{"compound": "simple hexagonal Sn", "method": "r2SCAN", "nearest neighbours (Sn–Sn) [Å]": 3.02}
{"compound": "Sr3In3Ga8", "space_group": "Immm", "method": "r2SCAN", "formation energy [eV per atom]": -0.42}
{"compound": "CaScNi2P2", "space_group": "P-3m1", "method": "r2SCAN", "quadrupole coupling size (Sc) [MHz]": 4.18, "highest NQR line (Sc) [MHz]": 0.895, "field gradient Vzz (Ni) [×10²¹ V/m²]": 3.08, "field gradient's asymmetry (Ni)": 0.00, "quadrupole coupling size (Ni) [MHz]": 12.1, "highest NQR line (Ni) [MHz]": 6.03}
{"compound": "InPt2Zr2", "space_group": "P4_2/mnm", "method": "r2SCAN", "electrons per atom (filled shells, Zr 4d)": 3.0, "band centre from the Fermi level (filled shells, Zr 4d) [eV]": -2.67, "electrons per atom (filled shells, Pt 5d)": 8.9, "band centre from the Fermi level (filled shells, Pt 5d) [eV]": -3.89, "electrons per atom (filled shells, In 5s)": 1.2, "band centre from the Fermi level (filled shells, In 5s) [eV]": -6.03}
{"compound": "BaPd2Si2", "space_group": "C2/c", "method": "r2SCAN", "states at the Fermi level per eV per atom of its element (Ba 5d)": 0.44, "states at the Fermi level per eV per atom of its element (Pd 4d)": 0.17, "states at the Fermi level per eV per atom of its element (Si 3p)": 0.36}
{"compound": "AgCSc3", "space_group": "Pm-3m", "method": "r2SCAN", "permittivity at 633 nm (ε1)": 12, "permittivity at 633 nm (ε2)": 12}
{"compound": "CeDyS3", "space_group": "Pnma", "method": "r2SCAN", "electron density of states mass [m_e]": 0.34, "effective density of conduction states at 300 K [per cm³]": 5e+18, "distance to the next conduction band of its spin [eV]": 0.28, "distance to the conduction bottom of the other spin [eV]": 0.08, "hole mass [m_e]": 20, "hole density of states mass [m_e]": 9.2}
{"compound": "Al2Co15Y2", "space_group": "R-3m", "method": "r2SCAN", "field gradient Vzz (Y) [×10²¹ V/m²]": 3.24, "field gradient's asymmetry (Y)": 0.00, "field gradient Vzz (Al) [×10²¹ V/m²]": 0.68, "field gradient's asymmetry (Al)": 0.00, "quadrupole coupling size (Al) [MHz]": 2.40, "highest NQR line (Al) [MHz]": 0.721}